Computed values

ferroelectric orthorhombic HfO2, Ta_Hf-Si_Hf pair, charge -2, spin 1/2, about C1 symmetry, nucleus: O with 1 Ta at 1.99 Å and 2 Hf at 2.05 to 2.15 Å, 1.99 Å from the atom with the most spin
functional: r2SCAN on HSE06 geometries
remark: the electron may be partly the host's own
¹⁷O NQCC: 1.67 MHz
net spin within the atom's Voronoi cell: 0.028 electrons

bare (110)-oriented molybdenum surface, surface Mo atom (bonded to H and 10 Mo, and to Si of the adsorbate; level with the adsorbate-free surface's top heavy atom; one of 3 alike) beside intact adsorbed SiH3Cl, coverage 0.89 per nm²
functional: RPBE ΔSCF on r2SCAN+rVV10 geometries
remark: its lab check passed, but had no case like this; at best metastable, as a reacted form is lower
EB(Mo 3d5/2) (EF = 0, calibrated to one experimental line): 227.65 eV
Mo 3d5/2 binding energy shift relative to the substrate peak: -0.25 eV

amorphous ternary oxide containing gallium and zinc in a mole ratio of 2 to 1, 96 O atoms, defect-free, quenched sample 3
functional: r2SCAN with semicore states
remark: such values missed their lab check; a learned potential made the glass
mean absolute ¹⁷O quadrupolar coupling constant C_Q over all sites: 4.68 MHz
mean absolute ¹⁷O quadrupolar coupling constant C_Q over the 73 sites coordinated by 3 metal atoms: 5.09 MHz
mean absolute ¹⁷O quadrupolar coupling constant C_Q over the 21 sites coordinated by 4 metal atoms: 3.10 MHz

BN in F-43m, Ti_B, in its lowest form at each charge
functional: r2SCAN meta-GGA
remark: not checked against measurements
isotropic elastic dipole in charge state +1 with the Fermi level at the VBM (positive for lattice expansion): 27.9 eV

lone vanadium atom on a free-standing one-layer 1H-WSe2 membrane with a top-side Se vacancy dimer, where it lands from below
functional: r2SCAN+rVV10
Bader charge of V: 1.03 e
site-projected moment of V (Hirshfeld scheme): 3.03 μ_B
total spin magnetic moment: 3 μ_B
nearest-neighbour V–Se distance: 2.43 angstrom
nearest-neighbour V–W distance: 3.07 angstrom

antipolar orthorhombic (Pbca) Hf0.5Zr0.5O2 with Ba on 3.12% of the cation sites and compensating vacancies on 1.56% of the O sites, clamped to the polar phase's (111) plane at -2% biaxial strain, in its own lowest orientation, one quasi-random Zr16Hf15BaO63 cell
functional: r2SCAN meta-GGA
remark: not checked against measurements
ΔE vs. polar Pca21 film: -26.5 meV per formula unit

hydroxylated hexagonal La2O3(0001) (10.0 OH/nm²), O atom (in C6H19N3OTa; bonded to H and Ta, and to 2 La of the surface; donating an H bond to O) of the adsorbed product of the step O-Ta(NMe2)4* + H2O → O-Ta(NMe2)3(OH)* + HNMe2 (earlier: Ta(NMe2)5 binds at O-H and loses NMe2 as HNMe2), coverage 0.83 per nm²
functional: r2SCAN ΔSCF on r2SCAN+rVV10 geometries
remark: its lab check passed, but had no case like this; one of several forms of this termination; the surface is metastable, as it has a lower form; the substrate's O line converged slowly; the product may have lower forms
O 1s BE shift from the substrate line (initial-state part only): 1.48 eV

O vacancy with added H and F near the interface of Si4O5N2 on Si(001), 0.3 Å into the amorphous Si4O5N2 from interface 1
functional: HSE06 hybrid DFT
remark: one site in one model; its depth differs with its charge; this method missed its lab check
A_iso(29Si) of the atom with the highest spin population, q = +1: -263.2 MHz

AlAs, F_i, charge -1, no free-carrier scattering, 1e20 defects/cm³, 300 K, relaxation-time approximation
functional: PBEsol (partly with r2SCAN force constants) + T-matrix and Boltzmann transport
remark: the same calculation in r2SCAN missed its lab check on dopants that give free carriers; the defect's scattering is probably a little low
phonon frequency at 50% cumulative lattice thermal conductivity: 1.5 THz
phonon mean free path at 50% cumulative thermal conductivity: 400 nm

pristine RuAl(110), surface Al atom (bonded to 6 Ru and 2 Al, and to C and Pt of the adsorbate; 0.2 Å above the adsorbate-free surface's top heavy atom) beside intact adsorbed Pt(MeCp)Me3, coverage 1.00 per nm²
functional: r2SCAN+rVV10
remark: partly dissociated, with a bond stretched by over 18%; at best metastable, as a reacted form is lower
minimum Al–Ru bond length: 2.57 angstrom
length of the longest aluminum–ruthenium bond: 2.70 angstrom
length of the shortest aluminum–aluminum bond: 2.94 angstrom
longest Al–Al bond: 3.00 angstrom
Al–C(ads) bond length: 2.30 angstrom
Al–Pt(ads) bond length: 2.73 angstrom

Au at the coincidence interface of Mo(110) with N-terminated TiN(111), substituting for Mo 2.9 Å from the interface plane, one solute atom per 0.98 nm², matched at 14:13 surface cells, rotated by 0.8°, TiN strained by 0.2% and -2.7%
functional: r2SCAN meta-GGA
remark: not checked against measurements; an idealized interface, with no sites tried inside the TiN
impurity segregation energy with respect to the substitutional position in bulk Mo (negative = attractive): -0.79 eV

ZrHfO4 in Pc, Cr_Hf, net spin 2 μB at charge 0 and 3 μB at charge -1
functional: r2SCAN meta-GGA
remark: such energies were too low in their lab check
photon energy of vertical emission on electron capture at charge 0, if radiative: 1.97 eV
Franck-Condon photoionization energy for electron release from charge -1: 4.15 eV